Computed values

amorphous MoO3 with 4.1 OH per nm² (a model of molybdenum's native oxide), carrying the product of O-H* + Ru(C6H6)(chd) → O-Ru(C6H6)(chd·H)*, reaction Ru(C6H6)(chd·H)* + H2 → RuH(C6H6)* + chd·H2, surface cell area 1.46 nm², p = 10 Pa / transition-state theory on r²SCAN+rVV10 (remark: not checked against measurements; a lower path may exist; one patch of a glass that a learned potential made; the precursor's own reaction is doubtful; with estimated vibrations) / log10 of the net rate per site in s⁻¹, ignoring competing reactions (150 °C) -15.8 / log10 of the net rate per site in s⁻¹, ignoring competing reactions (250 °C) -11.9 / log10 of the net rate per site in s⁻¹, ignoring competing reactions (350 °C) -9.4 / log10 of the net rate per site in s⁻¹, ignoring competing reactions (450 °C) -7.7
bare Ru(0001) surface, reaction HfCl4 → HfCl3* + Cl* at a full inhibitor layer of p-toluidine (bound by toluidine → C7H8N* + ½ H2; 1.9 per nm²), less one molecule per cell,, 1.57 nm² periodic slab model / r²SCAN+rVV10 / reacting Hf-Cl distance at the transition state 3.06 Å / reacting Hf-Ru distance at the transition state 2.61 Å / reacting Cl-Ru distance at the transition state 4.52 Å
bare TiN(100) surface, reaction MoO2Cl2 → MoO2Cl* + Cl* at a full inhibitor layer of 2,2,6,6-tetramethyl-3,5-heptanedione (enol) (bound by Hthd → C11H19O2* + ½ H2; 1.7 per nm²), 1.78 nm² periodic slab model / r²SCAN+rVV10 (remark: its electronic state is in doubt) / reacting Mo-Cl distance at the transition state 2.76 Å / reacting Mo-Ti distance at the transition state 2.63 Å / reacting Cl-Ti distance at the transition state 2.58 Å
bare W(110) surface, HfCl4 adsorbed on a full inhibitor layer of aniline (bound by aniline → C6H6N* + ½ H2; 2.7 per nm²), 1.48 nm² periodic slab model / transition-state theory on rev-vdW-DF2//r²SCAN+rVV10 (remark: not checked against measurements; with estimated vibrations) / log10 of the rate constant of molecular desorption in s⁻¹ (150 °C) 12.2
α-cristobalite SiO2(101) with 4.9 OCH3 per nm², MoOCl4 adsorbed, 1.63 nm² cell, gas at 10 Pa / transition-state theory on optB88-vdW//r²SCAN+rVV10 (remark: not checked against measurements) / log10 of the equilibrium fractional coverage by the intact molecule, ignoring reactions (250 °C) -6.8
amorphous HfO2 with 6.7 OH/nm², tris(cyclopentadienyl)lanthanum adsorbed on a full inhibitor layer of butanethiol (bound by BuSH + OH* → C4H9S* + H2O; 3.3 per nm²), less one molecule per cell,, 1.19 nm² periodic slab model / transition-state theory on HSE06-D3(BJ)//r²SCAN+rVV10 (remark: not checked against measurements; one patch of a glass that a learned potential made; with estimated vibrations) / Arrhenius activation energy of molecular desorption (250 °C) 1.55 eV / log10 of the rate constant of molecular desorption in s⁻¹ (150 °C) 0.7 / log10 of the rate constant of molecular desorption in s⁻¹ (250 °C) 4.3 / log10 of the rate constant of molecular desorption in s⁻¹ (350 °C) 6.7
wurtzite CoO(0001) with 5.7 bridging OH per nm² (a model of native cobalt oxide), reaction MoO2Cl2 → MoO2Cl* + Cl* at a full inhibitor layer of acetylacetone (enol) (bound by Hacac + OH* → C5H7O2* + H2O; 2.8 per nm²), 1.40 nm² periodic slab model / HSE06-D3(BJ)//r²SCAN+rVV10 (remark: not checked against measurements) / reaction energy (from the separated reactants to the adsorbed products) -2.44 eV
bare Cu(111) surface, reaction HfCl4 → HfCl3* + Cl* at a full inhibitor layer of butyltrihydroxysilane (bound by Si(nBu)(OH)3 → SiC4H11O3* + ½ H2; 5.4 per nm²), surface cell area 1.48 nm², p = 10 Pa / transition-state theory on r²SCAN+rVV10 (remark: not checked against measurements; from a constrained structure, not a true saddle; includes a rearrangement of the surface; other bonds change too; the reference layer relaxed to a lower form; the top may be a constrained point on the way into the layer; with estimated vibrations) / log10 of the reverse rate constant in s⁻¹ (250 °C) 4.5